Calculated properties

amorphous InGaZnO4 (cooled at 270 K/ps), Ga atom (bonded to 4 O; 3.71 Å from the defect) at an O vacancy holding one H (charge +1; as H on metal; the missing O was bonded to 2 In and 1 Zn; nearest metals Zn at 1.9 Å, In at 2.1 Å, In at 2.3 Å, Ga at 3.2 Å and Ga at 3.3 Å) by LAK on r²SCAN geometries (remark: such values missed their lab check; a learned potential made the glass) => ⁷¹Ga NMR quadrupolar coupling parameter C_Q 19.0 MHz